Task: estimate the HSE06 hybrid DFT result for BeAl2S4 [Fd-3m].
Answer: calculated band-gap energy 3.15 eV